{"compound": "Y2TeO6", "space_group": "P21/c", "method": "r²SCAN shifted to the HSE06 gap", "long-wavelength refractive index": 1.85, "electronic dielectric constant": 3.41, "n(589 nm)": 1.87, "birefringence in the long-wavelength limit": 0.049, "birefringence Δn at 589 nm": 0.051, "Abbe number (νd)": 50}
{"compound": "Ac2SnAt2", "space_group": "R-3m", "method": "r²SCAN shifted to the HSE06 gap+SOC", "long-wavelength refractive index": 3.38, "electronic dielectric constant": 11.4, "n(589 nm)": 2.77, "birefringence in the long-wavelength limit": 0.715, "birefringence Δn at 589 nm": 0.844, "photon energy at which the direct absorption coefficient reaches 1 μm⁻¹ [eV]": 0.72}
{"compound": "Li3CuHf2Se6", "space_group": "C2/m", "method": "r²SCAN shifted to the HSE06 gap", "long-wavelength refractive index": 2.86, "electronic dielectric constant": 8.18, "n(589 nm)": 3.91, "birefringence in the long-wavelength limit": 0.333, "birefringence Δn at 589 nm": 1.499, "photon energy at which the direct absorption coefficient reaches 1 μm⁻¹ [eV]": 1.84}
{"compound": "Ba3Cr2SbO9", "space_group": "Ama2", "method": "r²SCAN+U shifted to the HSE06 gap", "long-wavelength refractive index": 2.52, "electronic dielectric constant": 6.37, "n(589 nm)": 1.87, "birefringence in the long-wavelength limit": 0.426, "birefringence Δn at 589 nm": 0.640, "photon energy at which the direct absorption coefficient reaches 1 μm⁻¹ [eV]": 1.09}
{"compound": "Hg(HF)2(AsF6)2", "space_group": "P-1", "method": "r²SCAN+rVV10 shifted to the HSE06 gap", "long-wavelength refractive index": 1.46, "electronic dielectric constant": 2.12, "n(589 nm)": 1.46, "birefringence in the long-wavelength limit": 0.024, "birefringence Δn at 589 nm": 0.025, "Abbe number (νd)": 74}
{"compound": "KHgF4", "space_group": "I4/mcm", "method": "r²SCAN shifted to the HSE06 gap", "long-wavelength refractive index": 1.67, "electronic dielectric constant": 2.80, "n(589 nm)": 1.75, "birefringence in the long-wavelength limit": 0.091, "birefringence Δn at 589 nm": 0.135, "photon energy at which the direct absorption coefficient reaches 1 μm⁻¹ [eV]": 2.39}
{"compound": "Bi3SbSe3", "space_group": "P21/m", "method": "r²SCAN+rVV10 shifted to the HSE06 gap", "long-wavelength refractive index": 6.08, "electronic dielectric constant": 37.0, "n(589 nm)": 2.67, "birefringence in the long-wavelength limit": 0.986, "birefringence Δn at 589 nm": 1.006, "photon energy at which the direct absorption coefficient reaches 1 μm⁻¹ [eV]": 0.87}
{"compound": "Zn2SiO4", "space_group": "Pbca", "method": "r²SCAN shifted to the HSE06 gap", "long-wavelength refractive index": 1.73, "electronic dielectric constant": 2.99, "n(589 nm)": 1.75, "birefringence in the long-wavelength limit": 0.016, "birefringence Δn at 589 nm": 0.017, "Abbe number (νd)": 51, "measured": "Zn2SiO4 (willemite, R-3): refractive index = 1.69 (at 589 nm, single value listed); Zn2SiO4 (β): size of the birefringence = 0.009 (at 589 nm)"}
{"compound": "C10H13NO3", "space_group": "P-1", "method": "r²SCAN+rVV10 shifted to the HSE06 gap", "long-wavelength refractive index": 1.85, "electronic dielectric constant": 3.42, "n(589 nm)": 1.94, "birefringence in the long-wavelength limit": 0.437, "birefringence Δn at 589 nm": 0.556, "Abbe number (νd)": 11}
{"compound": "TaPNCl7", "space_group": "P21/c", "method": "r²SCAN+rVV10 shifted to the HSE06 gap", "long-wavelength refractive index": 1.89, "electronic dielectric constant": 3.59, "n(589 nm)": 1.95, "birefringence in the long-wavelength limit": 0.022, "birefringence Δn at 589 nm": 0.027, "Abbe number (νd)": 22}
{"compound": "Sr2YMoO6", "space_group": "C2/m", "method": "r²SCAN+U shifted to the HSE06 gap", "long-wavelength refractive index": 2.14, "electronic dielectric constant": 4.56, "n(589 nm)": 2.22, "birefringence in the long-wavelength limit": 0.076, "birefringence Δn at 589 nm": 0.078, "photon energy at which the direct absorption coefficient reaches 1 μm⁻¹ [eV]": 3.24}
{"compound": "Ba2CoTaO6", "space_group": "I4/mmm", "method": "r²SCAN+U shifted to the HSE06 gap", "long-wavelength refractive index": 2.25, "electronic dielectric constant": 5.07, "n(589 nm)": 2.40, "birefringence in the long-wavelength limit": 0.186, "birefringence Δn at 589 nm": 0.320, "photon energy at which the direct absorption coefficient reaches 1 μm⁻¹ [eV]": 2.66}
{"compound": "Tl3TaSe4", "space_group": "I-43m", "method": "r²SCAN+rVV10 shifted to the HSE06 gap", "long-wavelength refractive index": 2.76, "electronic dielectric constant": 7.63, "n(589 nm)": 3.07, "Abbe number (νd)": 6.4, "photon energy at which the direct absorption coefficient reaches 1 μm⁻¹ [eV]": 2.92, "calculated absorption threshold measured from the band-gap energy [eV]": 0.15}
{"compound": "SrGa2Ge2O8", "space_group": "P21/c", "method": "r²SCAN shifted to the HSE06 gap", "long-wavelength refractive index": 1.67, "electronic dielectric constant": 2.78, "n(589 nm)": 1.69, "birefringence in the long-wavelength limit": 0.012, "birefringence Δn at 589 nm": 0.012, "Abbe number (νd)": 50}
{"compound": "PtSn3S8", "space_group": "R-3m", "method": "r²SCAN+rVV10 shifted to the HSE06 gap", "long-wavelength refractive index": 2.74, "electronic dielectric constant": 7.52, "n(589 nm)": 3.01, "birefringence in the long-wavelength limit": 0.254, "birefringence Δn at 589 nm": 0.351, "photon energy at which the direct absorption coefficient reaches 1 μm⁻¹ [eV]": 2.38}
{"compound": "BaGaSbS4", "space_group": "P21/m", "method": "r²SCAN+rVV10 shifted to the HSE06 gap", "long-wavelength refractive index": 2.40, "electronic dielectric constant": 5.75, "n(589 nm)": 2.55, "birefringence in the long-wavelength limit": 0.040, "birefringence Δn at 589 nm": 0.054, "Abbe number (νd)": 12}
{"compound": "Ca10V6O25", "space_group": "P-3", "method": "r²SCAN shifted to the HSE06 gap", "long-wavelength refractive index": 1.93, "electronic dielectric constant": 3.74, "n(589 nm)": 1.98, "birefringence in the long-wavelength limit": 0.022, "birefringence Δn at 589 nm": 0.024, "Abbe number (νd)": 29}
{"compound": "C10H10N8", "space_group": "P21/c", "method": "r²SCAN+rVV10 shifted to the HSE06 gap", "long-wavelength refractive index": 2.04, "electronic dielectric constant": 4.18, "n(589 nm)": 2.72, "birefringence in the long-wavelength limit": 0.596, "birefringence Δn at 589 nm": 1.650, "photon energy at which the direct absorption coefficient reaches 1 μm⁻¹ [eV]": 2.15}
{"compound": "Ba4SnTe5", "space_group": "I4", "method": "r²SCAN+rVV10 shifted to the HSE06 gap", "long-wavelength refractive index": 2.58, "electronic dielectric constant": 6.66, "n(589 nm)": 2.92, "birefringence in the long-wavelength limit": 0.036, "birefringence Δn at 589 nm": 0.025, "photon energy at which the direct absorption coefficient reaches 1 μm⁻¹ [eV]": 2.60}
{"compound": "Mn2CrO5", "space_group": "P2/c", "method": "r²SCAN+U shifted to the HSE06 gap", "long-wavelength refractive index": 2.68, "electronic dielectric constant": 7.16, "n(589 nm)": 3.32, "birefringence in the long-wavelength limit": 0.160, "birefringence Δn at 589 nm": 0.426, "photon energy at which the direct absorption coefficient reaches 1 μm⁻¹ [eV]": 1.87}
{"compound": "Tl2US2F2", "space_group": "C2/m", "method": "r²SCAN+rVV10 shifted to the HSE06 gap", "long-wavelength refractive index": 2.48, "electronic dielectric constant": 6.14, "n(589 nm)": 2.81, "birefringence in the long-wavelength limit": 0.399, "birefringence Δn at 589 nm": 0.666, "photon energy at which the direct absorption coefficient reaches 1 μm⁻¹ [eV]": 1.84}
{"compound": "Sr3LuRhO6", "space_group": "R-3c", "method": "r²SCAN shifted to the HSE06 gap", "long-wavelength refractive index": 2.04, "electronic dielectric constant": 4.16, "n(589 nm)": 2.09, "birefringence in the long-wavelength limit": 0.118, "birefringence Δn at 589 nm": 0.132, "Abbe number (νd)": 31}
{"compound": "SrFe2(SeO3)4", "space_group": "P2/m", "method": "r²SCAN+U shifted to the HSE06 gap", "long-wavelength refractive index": 1.93, "electronic dielectric constant": 3.71, "n(589 nm)": 1.98, "birefringence in the long-wavelength limit": 0.087, "birefringence Δn at 589 nm": 0.097, "Abbe number (νd)": 21}
{"compound": "MgMnZrS4", "space_group": "Imma", "method": "r²SCAN shifted to the HSE06 gap", "long-wavelength refractive index": 2.56, "electronic dielectric constant": 6.57, "n(589 nm)": 3.03, "birefringence in the long-wavelength limit": 0.135, "birefringence Δn at 589 nm": 0.461, "photon energy at which the direct absorption coefficient reaches 1 μm⁻¹ [eV]": 2.09}
{"compound": "PbCuF5", "space_group": "C2/c", "method": "r²SCAN shifted to the HSE06 gap", "long-wavelength refractive index": 2.44, "electronic dielectric constant": 5.96, "n(589 nm)": 2.28, "birefringence in the long-wavelength limit": 0.800, "birefringence Δn at 589 nm": 0.355, "photon energy at which the direct absorption coefficient reaches 1 μm⁻¹ [eV]": 1.49}
{"compound": "C6H16Cu2N2O12", "space_group": "P-1", "method": "r²SCAN+rVV10 shifted to the HSE06 gap", "long-wavelength refractive index": 1.62, "electronic dielectric constant": 2.64, "n(589 nm)": 1.65, "birefringence in the long-wavelength limit": 0.296, "birefringence Δn at 589 nm": 0.332, "Abbe number (νd)": 33}
{"compound": "C16H21ClNRu", "space_group": "P-1", "method": "r²SCAN+rVV10 shifted to the HSE06 gap", "long-wavelength refractive index": 1.87, "electronic dielectric constant": 3.51, "n(589 nm)": 2.11, "birefringence in the long-wavelength limit": 0.104, "birefringence Δn at 589 nm": 0.571, "photon energy at which the direct absorption coefficient reaches 1 μm⁻¹ [eV]": 2.09}
{"compound": "SrGa12O19", "space_group": "P63/mmc", "method": "r²SCAN shifted to the HSE06 gap", "long-wavelength refractive index": 1.89, "electronic dielectric constant": 3.57, "n(589 nm)": 1.92, "birefringence in the long-wavelength limit": 0.013, "birefringence Δn at 589 nm": 0.011, "Abbe number (νd)": 44}
{"compound": "Fe2PoBr8", "space_group": "C2/m", "method": "r²SCAN+U+rVV10 shifted to the HSE06 gap", "long-wavelength refractive index": 2.27, "electronic dielectric constant": 5.16, "n(589 nm)": 2.56, "birefringence in the long-wavelength limit": 0.178, "birefringence Δn at 589 nm": 0.276, "photon energy at which the direct absorption coefficient reaches 1 μm⁻¹ [eV]": 2.34}
{"compound": "C19H10O3", "space_group": "P-1", "method": "r²SCAN+rVV10 shifted to the HSE06 gap", "long-wavelength refractive index": 2.00, "electronic dielectric constant": 4.01, "n(589 nm)": 2.15, "birefringence in the long-wavelength limit": 0.673, "birefringence Δn at 589 nm": 0.855, "photon energy at which the direct absorption coefficient reaches 1 μm⁻¹ [eV]": 2.88}
{"compound": "Ra2OIF", "space_group": "C2/m", "method": "r²SCAN+rVV10 shifted to the HSE06 gap", "long-wavelength refractive index": 1.84, "electronic dielectric constant": 3.39, "n(589 nm)": 1.88, "birefringence in the long-wavelength limit": 0.032, "birefringence Δn at 589 nm": 0.038, "Abbe number (νd)": 30}
{"compound": "cryolite-type Na3ScCl6", "method": "r²SCAN shifted to the HSE06 gap", "long-wavelength refractive index": 1.69, "electronic dielectric constant": 2.85, "n(589 nm)": 1.72, "birefringence in the long-wavelength limit": 0.007, "birefringence Δn at 589 nm": 0.008, "Abbe number (νd)": 36}